- Ru(0001) (clean surface), reaction MoO2Br2 → MoOBr2* + O*, 1.01 nm² supercell: optB88-vdW//r2SCAN+rVV10 (remark: not checked against measurements; a structure isn't fully relaxed; other bonds change too) annealed-surface reaction energy, separated reactants to adsorbed products -3.27 eV
- the reaction Mo((CH3)3CN)2Cl2* + Al(CH3)2* → Mo((CH3)3CN)2Cl* + Al(CH3)2Cl* on Mo(110): rev-vdW-DF2 (remark: this method puts whole depositions too far uphill) ΔE$_{rxn}$ (species adsorbed separately) 0.27 eV
- OH-terminated amorphous SiO$_2$ (4.1 OH nm⁻²), reaction [C2H3O2]* + Ru(dmbd)(CO)3 → [C2H3O2]Ru(dmbd)(CO)2* + CO (Ru(dmbd)(CO)3 = tricarbonyl(2,3-dimethylbutadiene)ruthenium) at a full inhibitor layer of acetic acid (bound by AcOH + OH* → C2H3O2* + H2O; 3.4 per nm²), 1.45 nm² supercell: r2SCAN+rVV10 (remark: not checked against measurements; one patch of a glass that a learned potential made; the slab has a lower form) adsorbed-product state energy with respect to the isolated reactants 0.57 eV, energy of the separated products relative to the separated reactants 0.75 eV
- CH$_3$CH$_2$OH(a) → CH$_3$CH$_2$O(a) + H(a) on the Rh(111) facet: optB88-vdW//rev-vdW-DF2 (remark: not checked against measurements) ΔE$_{rxn}$ (species adsorbed separately) -0.19 eV